RbUN₂F (P4/mmm, tetragonal) by r²SCAN → density 7.39 g/cm³, energy above competing phases 255 meV/atom, cohesive energy 5.16 eV/atom
magnesium nickel platinum oxide MgNiPt₃O₈ (R3̄m, rhombohedral) by r²SCAN+U → density 8.37 g/cm³, energy above competing phases 34 meV/atom
CsCuHfSe₂S (Cmcm, orthorhombic) by r²SCAN → density 6.13 g/cm³, energy above competing phases -3 meV/atom, cohesive energy 4.53 eV/atom
sodium actinium telluride NaAcTe₂ (R3̄m, rhombohedral) by r²SCAN+rVV10 → density 5.77 g/cm³, energy above competing phases -18 meV/atom, cohesive energy 4.13 eV/atom
UV₂O₇(SeO₃) (P1̄, triclinic) by r²SCAN+rVV10 → density 4.65 g/cm³, energy above competing phases 51 meV/atom, cohesive energy 5.68 eV/atom
Li₃Ir₃In₂ intermetallic (P4̄m2, tetragonal) by r²SCAN+rVV10 → density 11.59 g/cm³, energy above competing phases 120 meV/atom, cohesive energy 4.31 eV/atom, states at Fermi level 0.33 per eV per atom
BeSiN2 (Pmc21) by r²SCAN → density 3.25 g/cm³, energy above competing phases -141 meV/atom, cohesive energy 5.89 eV/atom; vs observed: BeSiN2 (wurtzite, P63mc): density = 3.24 g/cm³ (X-ray density)
lithium niobium oxide Li₆Nb₇O₁₄ (P6₃/m, hexagonal) by SCAN → density 5.68 g/cm³, states at Fermi level 0.09 per eV per atom
ScGeBi (Cmcm, orthorhombic) by r²SCAN → density 7.34 g/cm³, energy above competing phases 193 meV/atom, cohesive energy 3.80 eV/atom, states at Fermi level 0.64 per eV per atom
PbZn(BO₃)₂ (P2₁/c, monoclinic) by r²SCAN+rVV10 → density 6.39 g/cm³, energy above competing phases 35 meV/atom, cohesive energy 5.41 eV/atom
ZrSiN (P4/nmm, tetragonal) by r²SCAN → density 5.36 g/cm³, energy above competing phases 351 meV/atom, cohesive energy 6.06 eV/atom, states at Fermi level 0.29 per eV per atom
K5Pd7Sc5Te19 (P3m1) by r²SCAN+rVV10 → density 6.00 g/cm³, energy above competing phases 29 meV/atom, cohesive energy 3.86 eV/atom, states at Fermi level 0.24 per eV per atom
lanthanum gallium telluride La₆GaTe₅ (P3̄m1, trigonal) by rev-vdW-DF2 → density 6.45 g/cm³, energy above competing phases 45 meV/atom, states at Fermi level 0.87 per eV per atom
WRu₃ intermetallic (P6₃/mmc, hexagonal) by r²SCAN → density 14.40 g/cm³, energy above competing phases -3 meV/atom, cohesive energy 6.77 eV/atom, states at Fermi level 1.00 per eV per atom
SnMoO₄F₂ (P1̄, triclinic) by r²SCAN+rVV10 → density 4.74 g/cm³, energy above competing phases 49 meV/atom, cohesive energy 5.01 eV/atom
Hg₃Cd₄Se₄S₃ (I4̄m2, tetragonal) by r²SCAN+rVV10 → density 6.39 g/cm³, energy above competing phases 33 meV/atom, cohesive energy 2.49 eV/atom
Ba5Fe5In2(SO4)12 (P-1) by r²SCAN+U → density 3.93 g/cm³, energy above competing phases 36 meV/atom
FeCo3Al4 (Im-3m) by r²SCAN → density 6.26 g/cm³, energy above competing phases 16 meV/atom, cohesive energy 4.60 eV/atom, states at Fermi level 0.25 per eV per atom
CuBi intermetallic (Pmma, orthorhombic) by r²SCAN+rVV10 → density 10.45 g/cm³, energy above competing phases 78 meV/atom, cohesive energy 3.26 eV/atom, states at Fermi level 0.29 per eV per atom
Cr4O3(AsO4)2 (P-1) by r²SCAN → density 4.90 g/cm³, cohesive energy 4.93 eV/atom
ZnB6N6 (Cm) by r²SCAN → density 1.81 g/cm³, energy above competing phases 93 meV/atom, cohesive energy 6.36 eV/atom
nickel cobalt telluride NiCoTe₄ (P2/m, monoclinic) by r²SCAN → density 7.65 g/cm³, energy above competing phases 59 meV/atom, cohesive energy 3.22 eV/atom, states at Fermi level 0.56 per eV per atom
MgAlSiN3 (Cc) by r²SCAN → density 3.19 g/cm³, energy above competing phases 1 meV/atom, cohesive energy 5.51 eV/atom
Ta₂₂TlGa₅SnC₁₆ (R3m, rhombohedral) by r²SCAN → density 13.50 g/cm³, energy above competing phases 27 meV/atom, cohesive energy 7.64 eV/atom, states at Fermi level 0.28 per eV per atom